Computed values

Ta5Si3 on Si(001), with segregated In
functional: r2SCAN meta-GGA
interface energy per unit area: 1.63 J m-2

YRh2 on a Si(001) substrate
functional: r2SCAN meta-GGA
interface energy per unit area: -0.56 J m-2

VN on a F-terminated diamond(111) substrate
functional: r2SCAN meta-GGA
interface energy per unit area: -4.37 J m-2

NbGe2 on a c-BN(110) substrate
functional: r2SCAN meta-GGA
interface energy per unit area: 3.68 J m-2